RPBE//rev-vdW-DF2 gives the reaction Al(acac)Cl* → AlCl* + acac* on Al/Cu-terminated θ-CuAl2(101) (acac: acetylacetonate) (remark: DFT didn't follow the whole path) an activation barrier from the adsorbed reactant of 0.67 eV.

rev-vdW-DF2 predicts that cyclo[C(CH2CO)CHCHCHCH]* → cyclo[C(CH2C)CHCHCHCH]* + O* on Ir(100) (remark: this method missed its lab check) has an activation barrier from the adsorbed reactant of 0.86 eV.

optB88-vdW//rev-vdW-DF2 gives the reaction HCOOH* → HCOO* + H* on Ru(10-15) precovered with 2.4 Me-amd per nm² (1.69 nm² cell, Me-amd: N,N'-dimethylacetamidinate) (remark: the same calculation in rev-vdW-DF2 missed its lab check on clean surfaces' barriers) an activation barrier from the adsorbed reactant of 0.28 eV and a reverse activation barrier from the separately adsorbed products of 1.51 eV.

rev-vdW-DF2 gives PH2(ads) → PH(ads) + H(ads) on the Pt(111) surface (remark: this method missed its lab check) an activation barrier from the adsorbed reactant of 0.20 eV.